Calculated properties

Formula, System, Functional, Remark, Result
isolated system of one neutral aluminum atom and one neutral barium atom, "ΔE = E_pair − ΣE_atom, lowest electronic state identified", scalar-relativistic Hartree-Fock, not checked against measurements, potential energy of interaction with the atoms 0.6 Å apart 801.9 eV; potential energy of interaction with the atoms 0.7 Å apart 491.0 eV; potential energy of interaction with the atoms 0.8 Å apart 308.8 eV; potential energy of interaction with the atoms 0.9 Å apart 204.7 eV; potential energy of interaction with the atoms 1 Å apart 142.9 eV; potential energy of interaction with the atoms 1.1 Å apart 103.3 eV
isolated system of one neutral gallium atom and one neutral cadmium atom, "ΔE = E_pair − ΣE_atom, lowest electronic state identified", scalar-relativistic ωB97M-V, not checked against measurements, potential energy of interaction with the atoms 1.3 Å apart 44.10 eV; potential energy of interaction with the atoms 1.4 Å apart 28.89 eV; potential energy of interaction with the atoms 1.5 Å apart 18.99 eV; potential energy of interaction with the atoms 1.6 Å apart 12.57 eV; potential energy of interaction with the atoms 1.8 Å apart 5.505 eV; potential energy of interaction with the atoms 2 Å apart 2.306 eV
an isolated pair of neutral K and Rh atoms, "lowest electronic state found, relative to the separate atoms", scalar-relativistic r2SCAN, not checked against measurements, potential energy of interaction with the atoms 1.2 Å apart 43.59 eV; potential energy of interaction with the atoms 1.3 Å apart 27.13 eV; potential energy of interaction with the atoms 1.4 Å apart 16.43 eV; potential energy of interaction with the atoms 1.5 Å apart 9.535 eV; potential energy of interaction with the atoms 1.6 Å apart 5.189 eV; potential energy of interaction with the atoms 1.8 Å apart 1.020 eV
isolated system of one neutral strontium atom and one neutral palladium atom, "ΔE = E_pair − ΣE_atom, lowest electronic state identified", scalar-relativistic LDA, not checked against measurements, potential energy of interaction with the atoms 1.3 Å apart 44.01 eV; potential energy of interaction with the atoms 1.4 Å apart 26.52 eV; potential energy of interaction with the atoms 1.5 Å apart 15.31 eV; potential energy of interaction with the atoms 1.6 Å apart 8.134 eV; potential energy of interaction with the atoms 1.8 Å apart 0.714 eV; potential energy of interaction with the atoms 2 Å apart -2.132 eV